DFT results

We ran HSE06 + Boltzmann transport with a constant mean free path on SrSn₃ [#166] (crystal structure from r2SCAN) (remark: the same calculation in r2SCAN missed its lab check) and found that its Hall carrier concentration n_H at 295 K (from the magnitude of the mean R_H) is 0.866 ×10²² cm⁻³ and its Hall mobility at 295 K divided by the mean free path in nm is 2.60 cm² V⁻¹ s⁻¹.
We ran PBEsol + Boltzmann transport with a constant mean free path on fluorite-type PtGa₂ [#225] (crystal structure from r2SCAN) (remark: the same calculation in r2SCAN missed its lab check) and found that its Hall carrier concentration n_H at 295 K (from the magnitude of the mean R_H) is 12.2 ×10²² cm⁻³ and its Hall mobility at 295 K divided by the mean free path in nm is 0.631 cm² V⁻¹ s⁻¹.
We ran LAK + Boltzmann transport with a constant mean free path on MgGa₂ [#55] (after r2SCAN structural relaxation, unit cell with c < a < b) (remark: the same calculation in r2SCAN missed its lab check; so anisotropic that a polycrystal's value can lie far from the mean) and found that its Hall carrier concentration n_H at 295 K (from the magnitude of the mean R_H) is 2.37 ×10²² cm⁻³ and its Hall mobility at 295 K divided by the mean free path in nm is 1.47 cm² V⁻¹ s⁻¹.
We ran r2SCAN + spin-orbit coupling + Boltzmann transport with a constant mean free path on Re₂P [#62] (after r2SCAN structural relaxation, unit cell with b < a < c) (remark: the same calculation in r2SCAN missed its lab check) and found that its Hall carrier concentration n_H at 295 K (from the magnitude of the mean R_H) is 15.8 ×10²² cm⁻³ and its Hall mobility at 295 K divided by the mean free path in nm is 0.283 cm² V⁻¹ s⁻¹.
When sylvanite (AgAuTe₄) (after r2SCAN structural relaxation, unit cell with b < a < c) is calculated with r2SCAN + Boltzmann transport with a constant mean free path (remark: this method missed its lab check; without dispersion, so weakly bound layers or chains may lie too far apart; its Fermi surface is small, so slight doping could change this greatly; it has a gap, or nearly one, in some functional, so may be no metal; the bands' parts of the mean Hall coefficient nearly cancel, so unequal scattering could change even its sign; so anisotropic that a polycrystal's value can lie far from the mean), the Hall carrier concentration n_H at 295 K (from the magnitude of the mean R_H) is 0.0372 ×10²² cm⁻³ and the Hall mobility at 295 K divided by the mean free path in nm is 2.05 cm² V⁻¹ s⁻¹.
We ran HSE06 + Boltzmann transport with a constant mean free path on K [Fm-3m] (r2SCAN structure) (remark: the same calculation in r2SCAN missed its lab check) and found that its Hall carrier concentration n_H at 295 K (from the magnitude of the mean R_H) is 1.30 ×10²² cm⁻³ and its Hall mobility at 295 K divided by the mean free path in nm is 2.09 cm² V⁻¹ s⁻¹.
When BaPtCd2 [Cmcm] (r2SCAN structure, axes a < c < b) is calculated with PBEsol + Boltzmann transport with a constant mean free path (remark: the same calculation in r2SCAN missed its lab check; so anisotropic that a polycrystal's value can lie far from the mean), the Hall carrier concentration n_H at 295 K (from the magnitude of the mean R_H) is 4.03 ×10²² cm⁻³ and the Hall mobility at 295 K divided by the mean free path in nm is 0.794 cm² V⁻¹ s⁻¹.
We ran r2SCAN + Boltzmann transport with a constant mean free path on TaGe2 [P6222] (r2SCAN structure) (remark: this method missed its lab check) and found that its Hall carrier concentration n_H at 295 K (from the magnitude of the mean R_H) is 1.56 ×10²² cm⁻³ and its Hall mobility at 295 K divided by the mean free path in nm is 2.30 cm² V⁻¹ s⁻¹.
We ran LAK + Boltzmann transport with a constant mean free path on ScBe₅ [#191] (crystal structure from r2SCAN) (remark: the same calculation in r2SCAN missed its lab check) and found that its Hall carrier concentration n_H at 295 K (from the magnitude of the mean R_H) is 3.89 ×10²² cm⁻³ and its Hall mobility at 295 K divided by the mean free path in nm is 1.36 cm² V⁻¹ s⁻¹.
We ran r2SCAN + Boltzmann transport with a constant mean free path on LiSr₂Ge₃ [#70] (r2SCAN-relaxed structure, a < b < c) (remark: this method missed its lab check; its Fermi surface is small, so slight doping could change this greatly; the bands' parts of the mean Hall coefficient nearly cancel, so unequal scattering could change even its sign; so anisotropic that a polycrystal's value can lie far from the mean) and found that its Hall carrier concentration n_H at 295 K (from the magnitude of the mean R_H) is 0.309 ×10²² cm⁻³ and its Hall mobility at 295 K divided by the mean free path in nm is 1.19 cm² V⁻¹ s⁻¹.
When LuPtSn [#189] (crystal structure from r2SCAN) is calculated with r2SCAN + Boltzmann transport with a constant mean free path (remark: this method missed its lab check; so anisotropic that a polycrystal's value can lie far from the mean), the Hall carrier concentration n_H at 295 K (from the magnitude of the mean R_H) is 0.535 ×10²² cm⁻³ and the Hall mobility at 295 K divided by the mean free path in nm is 4.44 cm² V⁻¹ s⁻¹.
We ran HSE06 + Boltzmann transport with a constant mean free path on CaCu2Ge2 [I4/mmm] (r2SCAN structure) (remark: the same calculation in r2SCAN missed its lab check) and found that its Hall carrier concentration n_H at 295 K (from the magnitude of the mean R_H) is 6.57 ×10²² cm⁻³ and its Hall mobility at 295 K divided by the mean free path in nm is 0.758 cm² V⁻¹ s⁻¹.